First-principles data

We ran r2SCAN meta-GGA on Sc₂NbN₃(001) surface (I4/mmm) and found that its workfunction is 2.1 eV.
We ran r2SCAN+rVV10 on Na₂Ba₉Sn₃O₄(041) surface (Cmmm) and found that its workfunction is 2.4 eV.